Calculations on Cr3MnO24P6Te2 [P1] with r2SCAN+U yield a VB effective density of states at 300 K of 9e+20 cm^-3, an energy separation to the next valence band of the same spin of 0.01 eV and an energy spacing ΔE between the α- and β-spin valence-band tops of 0.51 eV.
With r2SCAN+U, we obtain for F3O2Ti2 [Cc] a VB effective density of states at 300 K of 4.5e+20 cm^-3, an energy separation to the next valence band of the same spin of 0.00 eV and an energy spacing ΔE between the α- and β-spin valence-band tops of 2.65 eV.
With r2SCAN+rVV10, we obtain for Br6Hg3Rb2U [C2/m] a VB effective density of states at 300 K of 7.9e+19 cm^-3, an energy separation to the next valence band of the same spin of 0.04 eV and an energy spacing ΔE between the α- and β-spin valence-band tops of 0.06 eV.
Calculations on BaLa3O12Ti4 [P1] with r2SCAN+U yield a VB effective density of states at 300 K of 1.3e+20 cm^-3 and an energy separation to the next valence band of the same spin of 0.08 eV.